Within transition-state theory on r2SCAN+rVV10, the reaction O-H* + MoCl5 → O-MoCl4* + HCl at a full inhibitor layer of aniline (bound by aniline + OH* → C6H6N* + H2O; 4.2 per nm²) on amorphous HfO2 with 6.7 OH per nm² (1.19 nm² cell, gas at 10 Pa) (remark: not checked against measurements; one patch of a glass that a learned potential made; the adsorbed precursor is ionized, so this holds only at about one per cell; with estimated vibrations) is found to have a log10 of the first-order pre-exponential factor for reaction of the adsorbed species in s⁻¹ at 400 °C of 10.7 and a common logarithm of the forward reaction rate coefficient (per second, from the adsorbed state) at 400 °C of -7.9.
A La-for-Zr substitution in monoclinic ZrO2 (charge 0, spin 1/2, about C1 symmetry, nucleus: Zr with 7 O at 2.03 to 2.47 Å, 2.05 Å from the atom with the most spin) was studied in PBEsol on HSE06 geometries (remark: a lower, rearranged state exists), where its ⁹¹Zr quadrupole coupling constant CQ equals 27.8 MHz and its Voronoi atomic spin population ρ equals -0.010 electrons.